Calculated properties

Q: What does HSE06 give for MoAl2 in I4/mmm?
A: The average DOS within approximately ±0.2 eV of the Fermi level is 0.644 states/eV per atom and the average electron speed at the Fermi level is 3.703 10⁵ m/s.

Task: estimate the TM result for V2SnO6 in P-31m (spins alternating (11-20) planes) (remark: doubtful: it includes the strain energy of another functional's geometry).
Answer: energy relative to the solution obtained from ferromagnetic initial spins 1.45 meV per V atom

Q: What does SevenNet-l3i5+D3(BJ) (machine-learned potential) give for C4H4As8 in P21/c (remark: doubtful: it relaxed to a cell whose proportions differ from the given one's by over 8%)?
A: The bulk modulus is 25 GPa.

Task: estimate the HSE06 result for V4Nb2MoWSe16 in Amm2.
Answer: theoretical bandgap energy 0.00 eV

Q: What does LDA give for MgPb3Se3Te in Pmm2 (remark: doubtful: it includes the strain energy of another functional's geometry)?
A: The formation energy from the elements is -0.58 eV/atom.

In experiments on TiNi (phase not stated), the formation enthalpy is -66.53 kJ/mol (298 K).
Q: What does HSE06 give for nickel titanium in P4/nmm (remark: doubtful: it includes the strain energy of another functional's geometry)?
A: The formation energy from the elements is -0.26 eV/atom.

Task: estimate the r2SCAN result for AlGeTe3 in P-31m (remark: doubtful).
Answer: conduction-band effective mass 0.29 mₑ

Q: What does r²SCAN+D3(BJ) give for C6H12N2O4 in P-1 (at 2 GPa)?
A: The theoretical bandgap energy is 3.35 eV.

Q: What does rev-vdW-DF2 give for Al3B3N4Sb2 in P3m1?
A: The formation energy from the elements is -0.32 eV/atom.

Q: What does PBEsol+DMFT give for TaRh5 in Cmmm?
A: The maximum dynamically screened moment of a d shell in the paramagnetic state is 0.099 μB, the highest instantaneous on-site magnetic moment of the d electrons is 1.283 μB and the quasiparticle mass enhancement 1/Z is 1.173.

Q: What does r2SCAN give for Fe4IrCd5 in P4/mmm?
A: The net magnetic moment μ is 1.13 Bohr magnetons per atom.

Task: estimate the HSE06 result for Cd3Hg2Se5 in Imm2.
Answer: theoretical E_g^dir 0.792 eV